Q: What does DFT-r2SCAN give for MgLa2ZrO6 (space group C2/m)?
A: The lowest ω_opt(Γ) (< 0 if imaginary) is 81.33 cm-1, the average high-frequency dielectric constant is 4.433 and the mean long-wavelength refractive index is 2.106.

Q: What does DFT-r2SCAN give for BaMoAsO6 (space group No. 149)?
A: The lowest ω_opt(Γ) (< 0 if imaginary) is 89.35 cm-1.